Task: estimate the PBE0-D3(BJ) result for gaseous Hf(tBu)(NMe2)3.
Answer: d(Hf-C), centre to ligand 2.266 angstrom, d(Hf-N), centre to ligand 2.026 angstrom, central Hf atomic charge from intrinsic atomic orbitals 1.35 e and q(Hf) of the central atom from Bader analysis 2.37 e

Q: What does ωB97X-D3(BJ) give for the product complex of the gas-phase reaction Hf(CH3)2Cp2 + SiH(NH2)3 → HfH(CH3)Cp2 + Si(CH3)(NH2)3 (singlet; second reactant: a molecular model of a hydride on nitride; surface modeled: silicon nitride)?
A: The d(Hf–C) for the bond broken by the reaction is 4.28 angstrom, the Mayer bond order of the Hf–C bond broken in the reaction is 0.00, the d(Si–H) for the bond broken by the reaction is 3.28 angstrom, the Mayer bond order of the Si–H bond broken in the reaction is 0.00, the separation of the hafnium and hydrogen atoms between which the reaction forms a bond is 1.88 angstrom and the Mayer bond index of the Hf-H bond that the reaction creates is 0.92.

Q: What does ωB97X-D3(BJ) give for the reactant complex of the gas-phase reaction HfCp2Cl2 + Si(NH2)4 → Hf(NHSi(NH2)3)CpCl2 + CpH (singlet; second reactant: a molecular model of an amino group; surface modeled: silicon nitride)?
A: The d(Hf–C) for the bond broken by the reaction is 2.49 angstrom, the Mayer bond order of the Hf–C bond broken in the reaction is 1.89, the d(H–N) for the bond broken by the reaction is 1.02 angstrom, the Mayer bond order of the H–N bond broken in the reaction is 0.88, the separation of the hafnium and nitrogen atoms between which the reaction forms a bond is 2.38 angstrom and the Mayer bond index of the Hf-N bond that the reaction creates is 0.51.

Q: What does ωB97X-D3(BJ) give for the transition state of the gas-phase reaction HfCpCl3 + HOSiH2OSiH2OH → Hf(OSiH2OSiH2OH)Cl3 + CpH (singlet path; second reactant: a molecular model of a pair of neighbouring silanols; surface modeled: silica) (remark: another of the model's groups binds in the highest saddle, which may lie too low)?
A: The distance between the Hf and C atoms of the bond being broken is 2.53 angstrom, the order of the breaking hafnium-carbon bond from Mayer analysis is 0.76, the distance between the H and O atoms of the bond being broken is 1.23 angstrom, the order of the breaking hydrogen-oxygen bond from Mayer analysis is 0.38, the interatomic distance R(Hf-O) of the incipient bond is 2.09 angstrom and the Mayer bond order of the forming Hf-O bond is 0.64.